{"formula": "ScHf5N5", "sg": "C2/m, No. 12", "case": "(201) surface", "xc": "r2SCAN meta-GGA", "work function φ [eV]": 2.71}
{"formula": "La5Ge3", "sg": "P63/mcm, No. 193", "case": "(10-12) surface", "xc": "r2SCAN meta-GGA", "work function φ [eV]": 2.92}